Calculated properties

r²SCAN run on K3VO3S (P21/m) finished: electron DOS mass m_de = 8.3 m0, effective density of states in the conduction band at 300 K = 6e+20 cm^-3, energy separation to the next conduction band = 0.00 eV, effective mass of holes = 14 m0, hole density-of-states effective mass = 12 m0, effective DOS N_v (T = 300 K) = 1.1e+21 cm^-3